First-principles data

| Compound | Symmetry | System | Theory | Unpaired electron number in the q = +2 state | Unpaired electron number in the q = 0 state | Unpaired electron number in the q = -1 state | Unpaired electron number in the q = -2 state |
|---|---|---|---|---|---|---|---|
| Ag1 Ga1 Se1 Te1 | Cc | selenium vacancy defect (Vac_Se) | r2SCAN+rVV10 with HSE06 band edges | 0.00 | 0.00 | 1 | 0.00 |